Simulation summary

When the barium tin oxide Ba<sub>2</sub>Sn<sub>3</sub>O<sub>8</sub> [C2/m] is calculated with PBEsol+D3, the directionally averaged hole effective mass (harmonic mean) is 2.128 m₀. When the gadolinium copper oxide GdCuO<sub>2</sub> [P6<sub>3</sub>/mmc] (-3% biaxial strain in the (0001) plane, other dimensions held) is calculated with GGA-PBEsol (remark: doubtful), the strain-induced change in total energy is 23.42 meV per atom. When the titanium ruthenium oxide TiRu<sub>3</sub>O<sub>8</sub> [Immm] is calculated with GFN1-xTB (tight binding), the cell volume per atom is 10.2 Å3/atom. We ran GGA-PBEsol on Ti2TaMo3 [P2/m] and found that its formation energy per atom is -0.09 eV atom⁻¹.